Computed values

## glassy InGaZnO4, O atom (bonded to 2 Ga and 1 Zn; 2.71 Å from the defect) at interstitial H (charge -1; as H on metal; nearest metals Ga at 1.9 Å, In at 1.9 Å, Ga at 3.2 Å, Ga at 3.2 Å and Ga at 3.4 Å)
LAK on r²SCAN geometries results
remark: such values missed their lab check; a learned potential made the glass; usually not the lowest form at this charge; includes a lasting rearrangement of the glass
quadrupole coupling C_Q of ¹⁷O: 4.82 MHz